Computed values

Formula	Symmetry	System	Theory	Distance between the B-As neighbours that the load stretches most (at 0% tensile strain) [Å]	Distance between the B-As neighbours that the load stretches most (at 1.2% tensile strain) [Å]	Distance between the B-As neighbours that the load stretches most (at 3% tensile strain) [Å]	Distance between the B-As neighbours that the load stretches most (at 6% tensile strain) [Å]	Distance between the B-As neighbours that the load stretches most (at 9% tensile strain) [Å]	Distance between the B-As neighbours that the load stretches most (at 12% tensile strain) [Å]
cubic boron arsenide	F-43m	in uniaxial strain normal to (111), lateral lattice held	r²SCAN	2.072	2.092	2.124	2.183	2.251	2.329